Task: estimate the GW (G0W0@HSE06) result for TaMnCoAl (F-43m) (at 3 GPa).
Answer: theoretical direct gap E<sub>g</sub>,dir 0.805 eV

Task: estimate the DFT-HSE06 result for Mg<sub>3</sub>Ta<sub>2</sub>O<sub>8</sub> (R-3m).
Answer: theoretical direct gap E<sub>g</sub>,dir 6.115 eV

Q: What does DFT-HSE06 give for CsGaSe<sub>2</sub> (C2/c)?
A: The theoretical direct gap E<sub>g</sub>,dir is 3.540 eV.

Q: What does MS1 give for CdZnS2 (P-4m2) (-0.8% uniaxial strain along [001])?
A: The theoretical direct gap E<sub>g</sub>,dir is 1.918 eV.

Q: What does DFT-HSE06 give for wolframite-type ScTaO<sub>4</sub> (-0.75% biaxial strain in the (010) plane)?
A: The theoretical direct gap E<sub>g</sub>,dir is 5.865 eV, the E(ε) − E(0) is 1.420 meV atom⁻¹ and the average in-plane normal stress (+ tensile, − compressive) is -2.612 GPa.

Q: What does r2SCAN+D3(BJ) give for YSeI (Pmmn) (-3% biaxial strain in the (001) plane)?
A: The theoretical direct gap E<sub>g</sub>,dir is 2.394 eV.

Q: What does DD-r2SCANH give for Be2CuGaTe4 (I-42m)?
A: The theoretical direct gap E<sub>g</sub>,dir is 2.377 eV.

Task: estimate the DD-r2SCANH result for beta-Ga<sub>2</sub>O<sub>3</sub>.
Answer: theoretical direct gap E<sub>g</sub>,dir 5.514 eV
In the lab, it shows a smallest direct gap of 4.9 eV (β, ARPES).

Q: What does DD-r2SCANH give for NaLiIn2Se4 (I-4)?
A: The theoretical direct gap E<sub>g</sub>,dir is 3.119 eV.

Task: estimate the DFT-r2SCAN result for BaCa<sub>2</sub>S<sub>3</sub> (P-3m1) (on the lattice of BaSr2S3).
Answer: theoretical direct gap E<sub>g</sub>,dir 3.206 eV

Q: What does RS-DDH give for CsScO<sub>2</sub> (P6<sub>3</sub>/mmc) (on the lattice of CsLuO2)?
A: The theoretical direct gap E<sub>g</sub>,dir is 4.751 eV.

Q: What does RS-DDH give for KSnS3 (P-1) (-4.5% biaxial strain in the (001) plane, other dimensions held)?
A: The theoretical direct gap E<sub>g</sub>,dir is 3.087 eV.